Within isotropic Eliashberg theory in r²SCAN, Sc3AlO [Pm-3m] (spin-orbit: if heavy) is found to have a superconducting temperature by isotropic Eliashberg theory of 0.5 K.
ScTi2N3 [P-3m1] (spin-orbit: if heavy) was studied in isotropic Eliashberg theory in r²SCAN, where its superconducting temperature by isotropic Eliashberg theory equals 4.9 K.
HfTi2N [C2/m] (spin-orbit: if heavy) was studied in Eliashberg theory (on r²SCAN's linear response, with PBEsol's spin-orbit correction), where its superconducting temperature by isotropic Eliashberg theory equals 0.0 K, its superconducting temperature by anisotropic Eliashberg theory in r2SCAN, with any correction for spin-orbit coupling equals 0.0 K, its electron-phonon coupling λ equals 0.32, its logarithmic mean energy of the phonons that couple in r2SCAN, with any correction for spin-orbit coupling equals 21.7 meV, its Sommerfeld coefficient γ in r2SCAN, with any correction for spin-orbit coupling equals 6.18 mJ/(mol K²) and its product of λ and the phonons' mean square energy in r2SCAN, with any correction for spin-orbit coupling equals 284 meV².
Cu3TiSe4 [P-43m] was studied in isotropic Eliashberg theory in r²SCAN, where its superconducting temperature by isotropic Eliashberg theory equals 1.5 K.
Ru3AlSi2 [Pmma] was studied in isotropic Eliashberg theory in r²SCAN, where its superconducting temperature by isotropic Eliashberg theory equals 0.0 K.
Ti8C3N4 [C2/m] was studied in isotropic Eliashberg theory in r²SCAN, where its superconducting temperature by isotropic Eliashberg theory equals 0.0 K.
Within isotropic Eliashberg theory in r²SCAN, Zr2ZnC [Cmcm] is found to have a superconducting temperature by isotropic Eliashberg theory of 0.0 K.
MgB [R-3m] was studied in isotropic Eliashberg theory in r²SCAN, where its superconducting temperature by isotropic Eliashberg theory equals 1.0 K.